Calculations on one N atom replacing one O atom in amorphous In-Ga-Zn oxide (In:Ga:Zn atomic ratio 1:1:4) (O site originally coordinated by Ga (1.84 Å), two Zn (1.99 and 2.25 Å) and In (2.18 Å)) with DD-PBE0 (remark: a learned potential made the glass; not checked against measurements, and a related check on crystals missed; a single hole may be bound too weakly; one site in one model) yield a correlation energy U including structural relaxation of 0.33 eV.
Calculations on interstitial H near the interface of SiO2 on the polar faces of 4H-SiC (4.6 Å into the 4H-SiC from interface 1, the Si face, (0001), of 4H-SiC against SiO2, bonded to 1 C + 1 Si at charge +1, bonded to 3 Si at charge -1) with r²SCAN (remark: one site in one model; its depth differs with its charge; the same calculation in HSE06 missed its lab check) yield an effective U for charge state 0 of -0.91 eV.
With HSE06, we obtain for interstitial O in amorphous In-Ga oxide (In:Ga = 1:2) (at a site where it rests at charge 0 as a peroxide ion, with O bonded to Ga at 1.90 Å, Ga at 2.05 Å, and O bonded to Ga at 1.97 Å, Ga at 2.01 Å) (remark: a learned potential made the glass; not checked against measurements, and a related check on crystals missed; a single hole may be bound too weakly; one site in one model; includes a lasting rearrangement of the glass) a correlation energy U including structural relaxation of -0.98 eV.
Calculations on molecular O$_{2}$ trapped interstitially in an amorphous In/Ga/Zn oxide, In:Ga:Zn = 3:1:2 (averaged over sites neighbouring voids) with HISS (remark: a learned potential made the glass; not checked against measurements, and a related check on crystals missed) yield a correlation energy U including structural relaxation of 0.23 eV.
Calculations on interstitial O in amorphous InGaZnO4 of low density (5.53 g/cm³) (at a site where it rests at charge 0 as a peroxide ion, with O bonded to Zn at 2.05 Å, Zn at 2.05 Å, Zn at 2.35 Å, and O bonded to Zn at 2.14 Å, In at 2.20 Å, In at 2.26 Å) with r²SCAN (remark: a learned potential made the glass; not checked against measurements, and a related check on crystals missed; a single hole may be bound too weakly; one site in one model) yield a correlation energy U including structural relaxation of -0.13 eV.
Calculations on an O vacancy near the interface of Hf$_{0.5}$Zr$_{0.5}$O$_{2}$/SiO$_{2}$ on the Si(001) substrate (2.6 Å into the amorphous SiO2 from interface 3, the second interface of SiO2 with Hf0.5Zr0.5O2, at a site bonded to 1 Hf + 1 Si) with TASK (remark: one site in one model; the same calculation in HSE06 missed its lab check) yield an effective U for charge state +1 of 0.11 eV.
Calculations on an O vacancy near the monoclinic-HfO$_{2}$(001)/amorphous-SiO$_{2}$ interface (site 3.5 Å inside monoclinic HfO$_{2}$, counted from interface 2, coordinated to 3 Hf) with HISS (remark: one site in one model; the same calculation in HSE06 missed its lab check) yield an effective U for charge state -1 of 0.08 eV.
Calculations on one N atom replacing one O atom in amorphous In-Ga-Zn oxide (In:Ga:Zn atomic ratio 1:4:1) (site: O, original bonds: O–Ga 1.88 Å, O–Ga 1.89 Å, O–Ga 2.00 Å) with HSE06 (relaxed in HSE06) (remark: a learned potential made the glass; not checked against measurements, and a related check on crystals missed; one site in one model; may include the glass's own relaxation; includes a lasting rearrangement of the glass) yield a correlation energy U including structural relaxation of -0.30 eV.
Calculations on interstitial oxygen in amorphous indium gallium oxide (In:Ga = 1:1) (at a site where it rests at charge 0 as a peroxide ion, with O bonded to Ga at 1.96 Å, Ga at 2.01 Å, and O bonded to Ga at 1.89 Å) with DD-PBE0 (remark: a learned potential made the glass; not checked against measurements, and a related check on crystals missed; a single hole may be bound too weakly; one site in one model) yield a correlation energy U including structural relaxation of -0.57 eV.
With HSE06, we obtain for an O vacancy near the interface of orthorhombic Hf$_{0.5}$Zr$_{0.5}$O$_{2}$(100) on amorphous SiO$_{2}$ (0.3 Å into the orthorhombic Hf0.5Zr0.5O2 from interface 1, at a site bonded to 1 Hf + 1 Si + 1 Zr) (remark: one site in one model; this method missed its lab check) an effective U for charge state +1 of -1.57 eV, an effective U for charge state 0 of 1.95 eV and an effective U for charge state -1 of 0.03 eV.
Calculations on the N_O defect in amorphous Ga$_{2}$O$_{3}$ (site: O, original bonds: O–Ga 1.82 Å, O–Ga 1.87 Å, O–Ga 2.16 Å) with HISS (remark: a learned potential made the glass; not checked against measurements, and a related check on crystals missed; a single hole may be bound too weakly; one site in one model) yield a correlation energy U including structural relaxation of -0.08 eV.
Calculations on one N atom replacing one O atom in amorphous In-Ga-Zn oxide (In:Ga:Zn atomic ratio 5:1:3) (averaged across sites) with r²SCAN (remark: a learned potential made the glass; not checked against measurements, and a related check on crystals missed; a single hole may be bound too weakly) yield a correlation energy U including structural relaxation of 0.33 eV.
With HISS, we obtain for extra O atom at an interstitial site near the amorphous HfO$_{2}$/amorphous InGaZn$_{4}$O$_{7}$ interface (a-HfO$_{2}$ side, 1.9 Å from interface 1, nearest neighbors 2 Hf and 1 O (q = +2), 4 Hf (q = -2)) (remark: one site in one model; not converged with the cell's size; the same calculation in HSE06 missed its lab check) an effective U for charge state +1 of 0.35 eV.
Calculations on an O vacancy near the interface of an amorphous SiO$_{2}$ layer on a MoS$_{2}$ monolayer (within a-SiO$_{2}$, 1.8 Å beyond interface 1, first shell of 2 Si) with r²SCAN+rVV10 (remark: one site in one model; includes a wider rearrangement of the stack; not converged with the cell's size; the same calculation in HSE06 missed its lab check) yield an effective U for charge state +1 of -1.50 eV.
Calculations on one N atom replacing one O atom in amorphous In-Ga-Zn oxide (In:Ga:Zn atomic ratio 1:3:2) (site: O, original first shell: 3 Ga at 1.86/1.87/2.19 Å + 1 In at 2.30 Å) with r²SCAN (remark: a learned potential made the glass; not checked against measurements, and a related check on crystals missed; a single hole may be bound too weakly; one site in one model; includes a lasting rearrangement of the glass) yield a correlation energy U including structural relaxation of -0.39 eV.
With r²SCAN, we obtain for extra O atom at an interstitial site near the amorphous Al$_{2}$O$_{3}$/amorphous InGaZn$_{4}$O$_{7}$ interface (0.3 Å into the amorphous Al2O3 from interface 2, bonded to 1 Al + 1 O at charge 0, bonded to 2 Al + 1 Ga at charge -2) (remark: one site in one model; not converged with the cell's size; the same calculation in HSE06 missed its lab check) an effective U for charge state -1 of -0.11 eV.
Calculations on an O vacancy near the interface of HfO$_{2}$/SiO$_{2}$ on the Si(001) substrate (first SiO$_{2}$/a-HfO$_{2}$ interface (no. 2), 2.7 Å inside the HfO$_{2}$, site coordination 3 Hf) with TASK (remark: one site in one model; a lower structure may be missing; the same calculation in HSE06 missed its lab check) yield an effective U for charge state +1 of 0.21 eV.
Calculations on As on Ga's site near the interface of Al2O3 on As-terminated In0.5Ga0.5As(001) (2.2 Å into the In0.5Ga0.5As from interface 2, the lower As-terminated (001) face of In0.5Ga0.5As against Al2O3, at a site bonded to 4 As) with HSE06 (remark: one site in one model; includes a wider rearrangement of the stack; this method missed its lab check) yield an effective U for charge state +1 of 0.09 eV.
Calculations on STHs (O-O peroxide defect, q = +2) in a-In-Ga-O (In/Ga = 2/1) (average for sites at the top of the valence band) with HSE06 (relaxed in HSE06) (remark: a learned potential made the glass; not checked against measurements, and a related check on crystals missed) yield a correlation energy U including structural relaxation of -0.76 eV.
Calculations on interstitial O in amorphous In-Ga oxide (In:Ga = 3:1) (at a site where it rests at charge 0 as a peroxide ion, with O bonded to Ga at 1.95 Å, In at 2.22 Å, and O bonded to Ga at 1.93 Å, In at 2.33 Å) with DD-PBE0 (remark: a learned potential made the glass; not checked against measurements, and a related check on crystals missed; a single hole may be bound too weakly; one site in one model) yield a correlation energy U including structural relaxation of -0.82 eV.
With HSE06 (relaxed in HSE06), we obtain for interstitial O in a non-crystalline In-Ga-Zn mixed oxide (In:Ga:Zn = 2:3:1 by moles of metal) (at the position where it settles into a peroxide moiety at charge 0, one O bridging Ga atoms at 1.93 and 1.96 Å, the other bridging Ga atoms at 2.00 and 2.07 Å) (remark: a learned potential made the glass; not checked against measurements, and a related check on crystals missed; one site in one model; includes a lasting rearrangement of the glass) a correlation energy U including structural relaxation of -1.11 eV.
With HSE06 (relaxed in HSE06), we obtain for an interstitial O2 molecule in amorphous In-Zn oxide (In:Zn = 5:1) (mean over sites beside voids) (remark: a learned potential made the glass; not checked against measurements, and a related check on crystals missed) a correlation energy U including structural relaxation of 0.42 eV.
With DD-PBE0, we obtain for N on O's site in amorphous In-Ga-Zn oxide (In:Ga:Zn = 3:1:1) (at an O site originally bonded to In at 2.06 Å, In at 2.06 Å, In at 2.17 Å) (remark: a learned potential made the glass; not checked against measurements, and a related check on crystals missed; a single hole may be bound too weakly; one site in one model) a correlation energy U including structural relaxation of 0.14 eV.
Calculations on one N atom replacing one O atom in amorphous In-Ga-Zn oxide (In:Ga:Zn atomic ratio 2:1:1) (fourfold O site in the pristine host, with Zn at 1.97 Å and In at 2.16, 2.18 and 2.26 Å) with HISS (remark: a learned potential made the glass; not checked against measurements, and a related check on crystals missed; a single hole may be bound too weakly; one site in one model) yield a correlation energy U including structural relaxation of 0.23 eV.
With HSE06, we obtain for an O vacancy near the interface of SiO2 on Si3N4 (5.1 Å into the amorphous SiO2 from interface 1, at a site bonded to 2 Si) (remark: one site in one model; includes a wider rearrangement of the stack; not converged with the cell's size; this method missed its lab check) an effective U for charge state +1 of -0.04 eV.
Calculations on self-trapped holes (a peroxide at charge +2) in amorphous In-Ga-Zn oxide (In:Ga:Zn = 1:3:6) (on atoms within a few Å of an O site at the top of the valence band, originally bonded to Zn at 1.96 Å, Zn at 1.96 Å, Zn at 2.02 Å, Zn at 2.04 Å) with DD-PBE0 (remark: a learned potential made the glass; not checked against measurements, and a related check on crystals missed; a single hole may be bound too weakly; one site in one model; a lower form of another sort isn't counted) yield a correlation energy U including structural relaxation of -0.98 eV.
Calculations on oxygen vacancy (V_O) close to the interface between amorphous Al$_{2}$O$_{3}$ and amorphous SiO$_{2}$ (within a-Al$_{2}$O$_{3}$, 3.7 Å beyond interface 1, first shell of 3 Al) with HSE06 (remark: one site in one model; includes a wider rearrangement of the stack; not converged with the cell's size; a lower structure may be missing; this method missed its lab check) yield an effective U for charge state +1 of -1.80 eV.
With HISS, we obtain for N on O's site in amorphous In-Zn oxide (In:Zn = 1:2) (at an O site originally bonded to Zn at 1.93 Å, Zn at 2.07 Å, Zn at 2.07 Å, Zn at 2.15 Å, Zn at 2.16 Å) (remark: a learned potential made the glass; not checked against measurements, and a related check on crystals missed; a single hole may be bound too weakly; one site in one model) a correlation energy U including structural relaxation of -0.42 eV.
Calculations on extra O atom at an interstitial site near the amorphous Al$_{2}$O$_{3}$/amorphous InGaZnO$_{4}$ interface (host a-InGaZnO$_{4}$, depth from interface 1: 1.5 Å, bonded neighbors: 1 O at q = +2, 1 Al and 1 Ga at q = -2) with r²SCAN (remark: one site in one model; includes a wider rearrangement of the stack; not converged with the cell's size; its depth differs with its charge; the same calculation in HSE06 missed its lab check) yield an effective U for charge state 0 of 0.45 eV.
With HSE06, we obtain for Al$_{2}$O$_{3}$/GaN(0001) interface with a nearby nitrogen vacancy (in GaN, 0.9 Å from interface 2 (GaN (000$\bar{1}$), N face, against Al$_{2}$O$_{3}$), 1 Al + 3 Ga neighbours) (remark: one site in one model; this method missed its lab check) an effective U for charge state +1 of 2.69 eV and an effective U for charge state 0 of 0.43 eV.
Calculations on interstitial O in amorphous Ga-Zn oxide (Ga:Zn = 1:5) (at a site where it rests at charge 0 as a peroxide ion, with O bonded to Ga at 1.93 Å, Zn at 2.03 Å, Zn at 2.18 Å, and O bonded to Zn at 2.07 Å, Ga at 2.25 Å) with HISS (remark: a learned potential made the glass; not checked against measurements, and a related check on crystals missed; a single hole may be bound too weakly; one site in one model) yield a correlation energy U including structural relaxation of -0.21 eV.
With HSE06, we obtain for the H interstitial near the interface between HfO$_{2}$/SiO$_{2}$ and Si$_{0.75}$Ge$_{0.25}$(001) strained to Si (0.4 Å from interface 4 on the Si$_{0.75}$Ge$_{0.25}$ side, bottom Si$_{0.75}$Ge$_{0.25}$(001) surface in contact with SiO$_{2}$, bound to 2 Si in the +1 charge state and 1 Si in the -1 state) (remark: one site in one model; its depth differs with its charge; this method missed its lab check) an effective U for charge state 0 of -1.54 eV.